Calculated properties

1. bare Mo(110) versus amorphous TiO2 with 4.1 OH per nm², initial uptake of MoCl5 after the inhibitor (dimethylamino)trimethylsilane (100 Pa; a full layer wherever it stays), precursor at 10 Pa: transition-state theory on r²SCAN+rVV10 (no better than guessing on published processes) (remark: this method missed its lab check on sticking probabilities; first steps on ideal surfaces, not a film's selectivity; one patch of a glass that a learned potential made; the limits are for a further step that takes 1 s or no time; this approach missed its lab check on selectivity; uptake on Mo(110) may be too high; uptake on TiO2 may be too high) lower bound on log10(r_uptake on Mo(110) / r_uptake on TiO2) at 250 °C 6.9, lower bound on log10(r_uptake on Mo(110) / r_uptake on TiO2) at 400 °C 6.6, lower bound on log10(r_uptake on Mo(110) / r_uptake on TiO2) at 550 °C 6.3, orders of magnitude by which uptake on Mo(110) is faster than on TiO2 at 250 °C, upper limit 9.1, orders of magnitude by which uptake on Mo(110) is faster than on TiO2 at 400 °C, upper limit 8.2, orders of magnitude by which uptake on Mo(110) is faster than on TiO2 at 550 °C, upper limit 7.6